r2SCAN meta-GGA run on cubic Na2PdH6 in Fm-3m finished: q_Bader(H) = -0.30 e
r2SCAN meta-GGA run on orthorhombic K2CoH7 in Imm2 finished: q_Bader(H) = -0.29 e
GGA-PBEsol run on tetragonal K3AuH5 in I4/mcm finished: q_Bader(H) = -0.35 e
r2SCAN meta-GGA run on orthorhombic NaGaH4 in Cmcm finished: q_Bader(H) = -0.49 e
r2SCAN meta-GGA run on LiRhH3 in Pm-3m finished: q_Bader(H) = -0.29 e
r2SCAN meta-GGA run on tetragonal CsReH7 in P4/mmm finished: q_Bader(H) = -0.28 e
r2SCAN meta-GGA run on orthorhombic NaPd2H5 in Cmmm finished: q_Bader(H) = -0.21 e
r2SCAN meta-GGA run on hexagonal KTcAgH9 in P-6m2 finished: q_Bader(H) = -0.25 e